First-principles data

Q: What does PBE0-D3(BJ)//ωB97X-D3(BJ) give for the bimolecular gas-phase exchange TiCl4 + AlH(CH3)2 → TiHCl3 + Al(CH3)2Cl (remark: not checked against measurements)?
A: The molar reaction enthalpy ΔrH at T = 298 K is 2.2 kJ/mol.

Task: estimate the HISS result for interstitial H in amorphous In-Ga-Zn oxide (In:Ga:Zn = 3:2:1) (174-atom sample no. 2) (remark: a learned potential made the glass; the activation energy is too high, to judge by measurements).
Answer: long-range diffusion barrier relative to the most stable site, q = +1 1.12 eV

Task: estimate the r²SCAN+rVV10 result for HfCl4 adsorbed on a full inhibitor layer of butylphosphonic acid (bound by BuPO3H2 → PC4H10O3* + ½ H2; 5.4 per nm²) on clean W(110) (1.48 nm² of surface per supercell) (remark: the reference layer relaxed to a lower form).
Answer: minimum interatomic distance between Hf of the adsorbed molecule and H of the inhibitor layer 3.37 Å, Hf height of the precursor above the pristine layer's top heavy atom 2.0 Å and sum of the Bader net atomic charges over the adsorbed molecule -0.12 e

Task: estimate the LAK on r²SCAN geometries result for an H atom (neighbours Ga at 1.59 Å (which has 3 O), In at 2.15 Å (5 O); nearest O at 2.57 and 2.73 Å) at an O vacancy holding one H (charge -1; as H on metal; the missing O was bonded to 2 In and 1 Ga; nearest metals Ga at 1.9 Å, In at 2.2 Å, In at 2.5 Å, In at 3.5 Å and In at 3.7 Å) in amorphous In-Ga-Zn oxide (In:Ga:Zn = 3:1:1) (remark: such values missed their lab check, which had only other elements; a learned potential made the glass; it may ionize in a larger cell; metals trap two of the electrons, and in HSE06 such forms are almost never as stable as charge +1).
Answer: ²H quadrupole coupling constant C_Q 0.085 MHz and quadrupolar asymmetry parameter ηQ 0.08

Q: What does RPBE//r²SCAN+rVV10 give for the reaction Si2H6(g) + Cl* → SiH3* + SiH3Cl(g) (exchange with a surface group; the two bonds swap partners) at a surface Ge atom next to Si on Cl-passivated Si(001)-(2×1) (slab model with a 2.36 nm² lateral cell) (remark: not checked against measurements; includes a rearrangement after desorption)?
A: The overall reaction barrier, maximum energy rise from any state to a subsequent state, including product desorption is 3.09 eV.

Task: estimate the PBEsol on HSE06 geometries result for a Sn-vacancy complex (Sn_Si–V_Si) in silicon (Si) (charge +1, spin 1/2, about C2h symmetry, nucleus: Si with 3 Si at 2.34 to 2.39 Å and 1 Sn at 2.89 Å, 3.86 Å from the atom with the most spin, mean of 4 alike) (remark: sensitive to the k-mesh; rough, as it's sensitive to the k-mesh; the isotropic part lacks core polarization).
Answer: ²⁹Si a_iso -27.1 MHz and A_dip(²⁹Si) (A∥ = A_iso + 2A_dip) -4.91 MHz

Q: What does r2SCAN give for an O atom (bonded to 2 Ga and 1 Zn; 3.60 Å from the defect) at interstitial H (charge -1; as a hydroxyl; nearest metals Ga at 2.5 Å, Ga at 2.6 Å, Zn at 2.6 Å, Ga at 2.8 Å and Zn at 2.9 Å) in a-InGaZnO4 (cooling rate 270 K/ps) (remark: such values missed their lab check; a learned potential made the glass; it may ionize in a larger cell; metals trap two of the electrons, and in HSE06 such forms are almost never as stable as charge +1; the sign means little, as η is near 1)?
A: The NQCC C_Q for ¹⁷O is 3.84 MHz and the quadrupolar asymmetry parameter ηQ is 0.95.

Q: What does r²SCAN-D4//ωB97X-D3(BJ) give for the gas-phase reaction SiCl(CH3)3 + Si(NH2)4 → Si(CH3)3(NH2) + SiCl(NH2)3 (second reactant: a molecular model of an amino group; surface modeled: silicon nitride) (remark: not checked against measurements)?
A: The molar reaction enthalpy ΔrH at T = 298 K is 15.5 kJ/mol.

Q: What does r²SCAN ΔSCF on r²SCAN+rVV10 geometries give for a surface Al atom (bonded to 5 O; 0.7 Å below the adsorbate-free surface's top heavy atom) beside reacted SiF2 (split into Si (on O) and 2 × F (on Al)) on bare α-Al2O3(0001) (coverage 0.73 per nm²) (remark: its lab check passed, but had no case like this; other products may be lower)?
A: The XPS chemical shift of Al 2p3/2 from the substrate component is 0.07 eV, the Al 2p3/2 core-level shift excluding final-state screening, relative to the same line of the substrate is -0.12 eV and the final-state relaxation term in BE(Al 2p3/2) − BE(substrate Al 2p3/2) is 0.19 eV.

Q: What does BEEF-vdW + harmonic transition-state theory on rescaled rev-vdW-DF2 geometries and vibrations give for outward diffusion of N at the ferromagnetic Co(0001) surface (N areal density 2.1 nm⁻², from the energetically preferred site 2.15–4.3 Å below the surface to that in the top 2.15 Å)?
A: The log₁₀(k/s⁻¹) at 200 °C is -2.3, the log₁₀(k/s⁻¹) at 300 °C is 0.4 and the log₁₀(k/s⁻¹) at 400 °C is 2.2.

Q: What does r²SCAN+rVV10 give for Ag adatom at a close-packed Mo(110) step (remark: this method missed its lab check on metal adatoms; the slab's magnetism may be an artefact)?
A: The adatom binding energy at the foot of the step, relative to the free atom (negative if bound) is -3.472 eV.

Task: estimate the PBE0-D3(BJ) result for gaseous Co(mmp)2 (mmp: 1-methoxy-2-methyl-2-propoxo) (remark: a ground state's spin is unsure).
Answer: total dipole moment 0.00 D, E_HOMO -5.91 eV, calculated E_gap (HOMO-LUMO) 5.12 eV, ZPE 835.1 kJ/mol, standard molar entropy S°_m(298 K) 593 J/(mol K) and ω of the strongest IR band (harmonic) 1000 cm-1

Task: estimate the B2GP-PLYP-D3(BJ)//ωB97X-D3(BJ) result for the electron-induced dipolar dissociation of gaseous SnHI into H⁻ and SnI⁺ (remark: not checked against measurements).
Answer: thermodynamic threshold (T = 0 K) 8.80 eV

Q: What does r²SCAN-D4//ωB97X-D3(BJ) give for the gas-phase ion-pair formation e⁻ + CoMe → Co⁺ + CH3⁻ + e⁻ (remark: not checked against measurements; the double hybrid and the other functionals disagree)?
A: The thermodynamic threshold (T = 0 K) is 10.47 eV.

Task: estimate the PBE0-D3(BJ)//ωB97X-D3(BJ) result for the gas-phase dissociative ionization e⁻ + GeCl2(NMe3) → GeCl(NMe3) + Cl⁺ + 2 e⁻ (remark: not checked against measurements).
Answer: thermodynamic threshold (T = 0 K) 17.11 eV

Task: estimate the r2SCAN result for interstitial O at the coincidence interface of Al-terminated θ-CuAl2(001) with O-terminated α-quartz SiO2(0001) (one solute atom per 1.08 nm², matched at 3:5 surface cells, rotated by 15°, SiO2 strained by 3.5% and -0.4%) (remark: not checked against measurements; an idealized interface, with no sites tried inside the SiO2; the partner has distorted).
Answer: ground-state-site segregation energy from an interstitial site in bulk CuAl2 (negative if energetically favourable) -1.08 eV

Task: estimate the r2SCAN result for Yb-substituted polar orthorhombic ZrO2 with Yb on 12.5% of cation sites and 3.12% of the O sites vacant to compensate it (fully relaxed, one Zr28Yb4O62 special quasirandom structure (SQS), single-domain, x_1 along the long axis and x_3 along P, with P referenced to fluorite) (remark: not checked against measurements).
Answer: elastic constant C11 325 GPa, elastic constant C22 382 GPa, elastic constant C33 375 GPa, elastic constant C23 131 GPa, elastic constant C13 99 GPa and elastic constant C12 134 GPa

Task: estimate the LAK + a wind-force scattering model result for the hop of a host Rh atom into an adjacent Rh vacancy in orthorhombic Rh2Si [Pnma] (2.81 Å hop, Δr = (0.32, -0.5, 0.14) in fractional coordinates, from the Rh 4c site (NN Si, 2.39 Å) to a symmetry-equivalent site) (remark: the same calculation in r2SCAN missed its lab check; its sign is often wrong in transition metals).
Answer: wind effective valence times resistivity, K, with the current parallel to the atomic jump (negative sign for a wind force along the electron flow) -171 micro-ohm cm

Q: What does rev-vdW-DF2 give for the decomposition step of surface-bound cyclic CH2CH2CH2CH2CH2CH2CH2CH to cyclic CH2CH2CH2CH2CH2CH2CHCH plus adsorbed H on Cu(111) (remark: this method missed its lab check)?
A: The Ea from the adsorbed reactant is 0.55 eV.

Q: What does r²SCAN+rVV10 give for an isolated slab with 3 metal-atom layers built from bulk P42/nmc HfO2 in the (112) orientation (indices defined for lattice constants 3.6, 3.6, 5.2 Å, nothing adsorbed, not allowed to lower its symmetry) (remark: not checked against measurements; keeps its phase only while its symmetry is held; the k-mesh can miss a band edge)?
A: The electron affinity (EA) based on the bulk conduction band edge, averaged over the top and bottom surfaces is 1.44 eV.

Task: estimate the ωB97X-D3(BJ) result for an intermediate of the gas-phase ligand exchange Rh(C2H4)2(acac) + Al(CH3)3 → Rh(C2H4)2(CH3) + Al(acac)(CH3)2 (singlet, with both the old and the new bonds; acac: acetylacetonate).
Answer: rhodium–oxygen distance for the bond that the reaction cleaves 2.09 Å, Mayer bond order of the reaction's scissile Rh–O bond 0.28, aluminum–carbon distance for the bond that the reaction cleaves 2.25 Å, Mayer bond order of the reaction's scissile Al–C bond 0.44, separation of the rhodium and carbon atoms between which the reaction forms a bond 2.13 Å and Mayer bond order (MBO) of the Rh–C bond created during the reaction 0.70

Q: What does r2SCAN give for a Ga atom (bonded to 5 O; 3.49 Å from the defect) at an O vacancy holding one H (charge -1; as H on metal; the missing O was bonded to 3 Ga; nearest metals Ga at 1.6 Å, Ga at 1.6 Å, Ga at 2.1 Å, Ga at 3.3 Å and Ga at 3.4 Å) in amorphous Ga2O3 (remark: such values missed their lab check; a learned potential made the glass; metals trap two of the electrons, and in HSE06 such forms are almost never as stable as charge +1)?
A: The ⁷¹Ga C_Q is 10.0 MHz and the quadrupolar asymmetry parameter ηQ is 0.03.

Task: estimate the CCSD(T) with measured sublimation enthalpies and rev-vdW-DF2's formation energy of the solid result for the reaction Ni(dmap)2(g) + SiH2Cl2(g) → NiSi(s) + 2 CH3N(CH3)CH2C(CH3)O(g) + H2(g) + 2 HCl(g) (dmap: 1-dimethylamino-2-propoxide).
Answer: ΔH_rxn(298 K) 1.73 eV

Task: estimate the RPBE//rev-vdW-DF2 result for the dissociation of adsorbed CH3C(C)C(CH2)CH3 into adsorbed CH3C(CH2)C(C)CH2 and H on Ru(10-15).
Answer: Ea from the adsorbed reactant 0.12 eV

Task: estimate the ωB97X-D3(BJ) result for gaseous SnMe3(NMe2) (name: (dimethylamido)trimethyltin).
Answer: Hirshfeld partial charge on tin 0.56 e, net Hirshfeld charge of each methyl (CH3) ligand -0.11 e and dimethylamido ligand charge (Hirshfeld) -0.21 e

Q: What does r²SCAN-D4//ωB97X-D3(BJ) give for the gas-phase ion-pair formation e⁻ + TaO2F → TaO2⁺ + F⁻ + e⁻ (remark: not checked against measurements)?
A: The thermodynamic threshold (T = 0 K) is 11.43 eV.

Q: What does HISS give for F_O in amorphous In-Ga-Zn-O (In:Ga:Zn = 5:1:3) (O site, pre-defect bonds 1.90/2.10 Å to Zn and 2.11/2.15 Å to In, EF = EC, vs. ½F2 and ½O2) (remark: a learned potential made the glass; not checked against measurements; one site in one model)?
A: The defect formation energy, q = +1 is -0.96 eV and the defect formation energy, q = -1 is 1.32 eV.

Q: What does PBEsol + Boltzmann transport with a constant relaxation time give for Cu3Au-type ScPt3 (at the r2SCAN equilibrium geometry) (remark: the same calculation in r2SCAN missed its lab check on Hall coefficients for a constant mean free path)?
A: The ordinary RH (295 K, B → 0) is 2.00 ×10⁻¹⁰ m³/C.

Q: What does PBEsol + non-self-consistent spin-orbit coupling on rescaled r²SCAN geometries give for an isolated [110] wire in vacuum, 0.83 nm in diameter, of cubic tantalum (Ta) [Im-3m] (14 atoms per unit cell, T = 300 K, transport along the wire axis) (remark: not checked against measurements; functionals differ widely on its moments)?
A: The ballistic conductance is 4.48 G₀, the ballistic conductance per unit cross-sectional area is 0.651 ×10¹⁵ S/m², the ballistic conductance per unit area normalised by its bulk value is 0.361 and the conductivity relative to bulk at the same constant relaxation time is 0.148.

Q: What does PBE0-D3(BJ)/SMD//B3LYP-D4 give for HF-induced Si–C bond scission in SiF3–CH3 (low-k OSG cluster model) in water (4 additional explicit H₂O, etchant at 1 mol L⁻¹, associative reaction path) (remark: this method missed its lab check)?
A: The Gibbs free energy of activation ΔG‡ at 25 °C for the greatest climb from the reactants or any previously reached minimum is 141.3 kJ/mol and the log10 of the Eyring rate constant per bond (s⁻¹) at 25 °C and 1 M etchant is -12.0.

Q: What does HSE06 on r²SCAN+rVV10 geometries give for tetragonal P42/nmc HfO2 with Ce substituting 18.8% of the cations (zero stress, one Hf26Ce6O64 special quasirandom structure (SQS)) (remark: the same calculation in r2SCAN+rVV10 missed its lab check; the tetragonal cell is distorted, and is tetragonal only on average)?
A: The total energy relative to the ferroelectric orthorhombic phase (Pca21) is 23.0 meV per formula unit.

Q: What does BEEF-vdW on rescaled rev-vdW-DF2 geometries give for hafnium incorporated at one Al lattice site 5.3 Å beneath the Al3Ta(110) surface (Al-terminated) (remark: the same calculation in rev-vdW-DF2 missed its lab check on pure metals)?
A: The substitution energy of Hf for Al relative to bulk Hf and bulk Al is 1.28 eV.